Computed values

Formula; Method; Remark; Migration barrier of the Rh vacancy [eV]; Migration barrier of the Rh self-interstitial [eV]
Rh lattice self-diffusion; rev-vdW-DF2; the same calculation in r2SCAN missed its lab check; 1.88; 0.22